| formula | system | functional | ²⁷Al quadrupolar coupling constant [MHz] | N↑ − N↓ in the atom's Voronoi cell [electrons] |
|---|---|---|---|---|
| 2H-AlN | defect pair of a Ge-for-Al substitution and a vacancy on the N sublattice, charge -3, spin 1/2, about Cs symmetry, nucleus: Al with 4 N at 1.81 to 1.94 Å, 3.27 Å from the atom with the most spin, mean of 2 alike | r2SCAN on HSE06 geometries | -9.70 | -0.001 |